First-principles data

compound  symmetry  method  result
WRu₃Si₄ (tungsten ruthenium silicide)  R3, no. 146  GGA-PBEsol  stiffness matrix element C33 447.4 GPa; stiffness matrix element C44 83.77 GPa; VRH Poisson's ratio 0.304; longitudinal sound speed in the polycrystalline material 6.342 km s⁻¹; S-wave velocity of the polycrystalline material 3.367 km s⁻¹; θD from the mean sound velocity 473.8 K
V-W compound V₄W  R-3m, no. 166  GGA-PBEsol  stiffness matrix element C33 280.0 GPa; stiffness matrix element C44 69.56 GPa; VRH Poisson's ratio 0.388; longitudinal sound speed in the polycrystalline material 5.515 km s⁻¹; S-wave velocity of the polycrystalline material 2.364 km s⁻¹; θD from the mean sound velocity 334.1 K
Zr₂N (zirconium nitride)  P4₂/mnm, no. 136  r2SCAN meta-GGA  stiffness matrix element C33 381.9 GPa; stiffness matrix element C44 128.3 GPa; VRH Poisson's ratio 0.309
Sr₂AuO₂I  R-3m, no. 166  vdW-DF2  stiffness matrix element C33 75.87 GPa; stiffness matrix element C44 12.03 GPa; VRH Poisson's ratio 0.333; longitudinal sound speed in the polycrystalline material 3.469 km s⁻¹; S-wave velocity of the polycrystalline material 1.738 km s⁻¹; θD from the mean sound velocity 194.1 K